First-principles data

Crystal; System; Theory; Remark; Result
aqueous conversion of [TiF2(OH)2(H2O)2]⁻ (distorted octahedral, doublet) to [TiF2(OH)2(H2O)]⁻ (trigonal bipyramidal, doublet); water gained or lost referenced to the liquid; r2SCAN-D4/SMD//B3LYP-D4 with no outer waters; not checked against measurements; standard Gibbs energy change at 25 °C -0.4 kJ mol⁻¹
subsurface interstitial N under the Si-terminated NbSi2(10-12) surface; the most weakly bound atom of an adsorbed layer of 9.8 N atoms/nm² (10 per cell), with the others left on the surface, most stable site up to 2.15 Å deep; rev-vdW-DF2; the layer reconstructs the surface, and other reconstructions may be lower; "smallest of the three nitrogen vibration frequencies in the rigid-lattice approximation 456 cm⁻¹; N local vibrational mode (LVM) frequency, middle of three, host frozen 667 cm⁻¹; N vibrational frequency (highest of three modes, frozen lattice) 746 cm⁻¹"